With r2SCAN meta-GGA, we obtain for the (4-1-32) surface of LiSbS2 (R-3) (ending in half a plane of Li6Sb6S10 over S) an occupied surface-state level above the bulk VBM of 0.65 eV, an onset of empty surface states below the bulk CB edge of 0.60 eV and a directionally averaged tensile surface stress of -0.1 N/m.

Calculations on CaFe2O4-type Y2SrO4(001) (O termination above O and Sr) with r2SCAN meta-GGA yield an occupied surface-state level above the bulk VBM of 0.23 eV, an onset of empty surface states below the bulk CB edge of 0.43 eV and a directionally averaged tensile surface stress of -0.3 N/m.

Calculations on the (110) surface of BN (F-43m) (ending in half a plane of BN over BN) with r2SCAN meta-GGA yield an occupied surface-state level above the bulk VBM of 0.55 eV, an onset of empty surface states below the bulk CB edge of 1.22 eV and a directionally averaged tensile surface stress of 2.8 N/m.

Calculations on the (001) surface of AgVOF4 (P21/c) (ending in F over F) with r2SCAN meta-GGA yield an occupied surface-state level above the bulk VBM of 0.14 eV and a directionally averaged tensile surface stress of -0.1 N/m.

With r2SCAN meta-GGA, we obtain for Al2CaSe2S2(113) (Cccm) (CaAl2 termination above S) an occupied surface-state level above the bulk VBM of 0.37 eV and a directionally averaged tensile surface stress of -0.1 N/m.

Calculations on the (100) surface of pyrite-type PtP2 (Pa-3) (ending in P over Pt) with r2SCAN meta-GGA yield an occupied surface-state level above the bulk VBM of 0.36 eV, an onset of empty surface states below the bulk CB edge of 0.77 eV and a directionally averaged tensile surface stress of -0.7 N/m.

Calculations on the (010) surface of RbFeP2O7 (P21/c) (ending in half a plane of O over O, O, O, FePO, P, Rb, O, O, O, O, Rb, P, FePO, O, O, O and 2 O) with r2SCAN+U yield an occupied surface-state level above the bulk VBM of 0.51 eV, an onset of empty surface states below the bulk CB edge of 0.40 eV and a directionally averaged tensile surface stress of 1.3 N/m.

With r2SCAN meta-GGA, we obtain for the (11-1) surface of PrAl3(BO3)4 (C2/c) (ending in O over 2 O) (remark: 4f levels left out) an occupied surface-state level above the bulk VBM of 0.56 eV and a directionally averaged tensile surface stress of 3.1 N/m.

With r2SCAN+rVV10, we obtain for PbCl2-type BaBrCl(100) (Cl termination above Br) an occupied surface-state level above the bulk VBM of 0.58 eV and a directionally averaged tensile surface stress of 0.4 N/m.

Calculations on MgAgF3(11-20) (R-3c) (2 F termination above F) with r2SCAN meta-GGA yield an occupied surface-state level above the bulk VBM of 0.30 eV and a directionally averaged tensile surface stress of 1.0 N/m.

Calculations on MoO3(010) (Pc) (O termination above MoO) with r2SCAN meta-GGA yield an occupied surface-state level above the bulk VBM of 0.43 eV and a directionally averaged tensile surface stress of 0.0 N/m.

Calculations on Ca3PI3(310) (I4132) (half a plane of Ca2P2I2 termination above Ca) with r2SCAN+rVV10 yield an occupied surface-state level above the bulk VBM of 0.70 eV and a directionally averaged tensile surface stress of 0.2 N/m.

Calculations on CsTh2P3O12(110) (C2/c) (O (out of PO) termination above 2 O, Cs, P (out of PO) and O) with r2SCAN meta-GGA yield an occupied surface-state level above the bulk VBM of 0.99 eV, an onset of empty surface states below the bulk CB edge of 0.24 eV and a directionally averaged tensile surface stress of 0.8 N/m.

Calculations on AlF3(100) (Pm-3m) (half a plane of F termination above AlF2) with r2SCAN meta-GGA yield an occupied surface-state level above the bulk VBM of 2.15 eV and a directionally averaged tensile surface stress of 0.9 N/m.

Calculations on MgSe2O5(010) (Pbcn) (Mg termination above 3 O, 2 Se, 2 O, 2 O, 2 Se, 3 O, Mg and Mg) with r2SCAN meta-GGA yield an occupied surface-state level above the bulk VBM of 0.21 eV and a directionally averaged tensile surface stress of 0.2 N/m.

With r2SCAN+U, we obtain for VSiF6(11-20) (R-3) (F termination above F and F) an occupied surface-state level above the bulk VBM of 0.28 eV, an onset of empty surface states below the bulk CB edge of 1.67 eV and a directionally averaged tensile surface stress of 0.4 N/m.

With r2SCAN meta-GGA, we obtain for VSr2N3(010) (C2/c) (2 Sr termination above 2 N) an occupied surface-state level above the bulk VBM of 0.12 eV, an onset of empty surface states below the bulk CB edge of 0.21 eV and a directionally averaged tensile surface stress of 1.4 N/m.

With r2SCAN meta-GGA, we obtain for CdAg2SiSe2S2(001) (C2) (half a plane of Cd termination above Se) an occupied surface-state level above the bulk VBM of 0.14 eV and a directionally averaged tensile surface stress of -0.2 N/m.

With r2SCAN meta-GGA, we obtain for PdLa2BaO5(110) (P4/mbm) (half a plane of Ba2O2 termination above La) an occupied surface-state level above the bulk VBM of 0.24 eV, an onset of empty surface states below the bulk CB edge of 0.23 eV and a directionally averaged tensile surface stress of 0.6 N/m.

Calculations on Al2MgCa2Si3O12(100) (P-1) (2 O termination above MgAlO2) with r2SCAN meta-GGA yield an occupied surface-state level above the bulk VBM of 0.50 eV, an onset of empty surface states below the bulk CB edge of 0.42 eV and a directionally averaged tensile surface stress of 1.3 N/m.

Calculations on the (011) surface of ZnC2O4 (P21/c) (ending in O over O and C) with r2SCAN meta-GGA yield an occupied surface-state level above the bulk VBM of 0.46 eV, an onset of empty surface states below the bulk CB edge of 0.30 eV and a directionally averaged tensile surface stress of 0.3 N/m.

With r2SCAN meta-GGA, we obtain for the (100) surface of CaTiSiO5 (C2/c) (ending in O over O and CaTiSiO) an occupied surface-state level above the bulk VBM of 0.49 eV and a directionally averaged tensile surface stress of 2.5 N/m.

With r2SCAN+rVV10, we obtain for rock-salt BaSe(210) (Fm-3m) (half a plane of BaSe termination above BaSe) an occupied surface-state level above the bulk VBM of 0.37 eV and a directionally averaged tensile surface stress of 0.4 N/m.

With r2SCAN+U, we obtain for V5Cs2O13(110) (I4mm) (O termination above O, half a plane of Cs, V and 2 O) an occupied surface-state level above the bulk VBM of 0.17 eV and a directionally averaged tensile surface stress of 0.8 N/m.

Calculations on Cu2BiAgF8(112) (I422) (F termination above F, F, F and AgBiCu2) with r2SCAN meta-GGA yield an occupied surface-state level above the bulk VBM of 0.13 eV, an onset of empty surface states below the bulk CB edge of 0.36 eV and a directionally averaged tensile surface stress of 1.3 N/m.

With r2SCAN meta-GGA, we obtain for RbSmC2O6(001) (C2/c) (O termination above O and O) (remark: 4f levels left out) an occupied surface-state level above the bulk VBM of 0.20 eV and a directionally averaged tensile surface stress of 1.2 N/m.

Calculations on GaCuSiSe4(100) (I-4) (half a plane of Se termination above CuGaSi) with r2SCAN meta-GGA yield an occupied surface-state level above the bulk VBM of 0.44 eV and a directionally averaged tensile surface stress of -0.1 N/m.

Calculations on TiCaTeO6(11-20) (P312) (2 O termination above O) with r2SCAN meta-GGA yield an occupied surface-state level above the bulk VBM of 0.38 eV and a directionally averaged tensile surface stress of 0.9 N/m.

With r2SCAN meta-GGA, we obtain for SrB4O7(100) (Pmn21) (half a plane of SrO termination above B) an occupied surface-state level above the bulk VBM of 0.18 eV and a directionally averaged tensile surface stress of -1.5 N/m.

Calculations on MnSrO3(001) (C2221) (half a plane of SrO termination above O and Mn) with r2SCAN+U yield an occupied surface-state level above the bulk VBM of 0.76 eV, an onset of empty surface states below the bulk CB edge of 0.31 eV and a directionally averaged tensile surface stress of -0.1 N/m.

With r2SCAN+rVV10, we obtain for Sr3P4(130) (Fdd2) (P termination above 3 P) an occupied surface-state level above the bulk VBM of 0.54 eV and a directionally averaged tensile surface stress of 0.8 N/m.

Calculations on orthorhombic perovskite PbSrO3(100) (2 O termination above SrO) with r2SCAN meta-GGA yield an occupied surface-state level above the bulk VBM of 0.34 eV and a directionally averaged tensile surface stress of 0.3 N/m.